DFT results

r2SCAN meta-GGA gives Cu4TiSe4 in I-42m a hole eff. mass (ab plane) of 1.5 m_0 and a mh* (∥ c) of 3.0 m_0.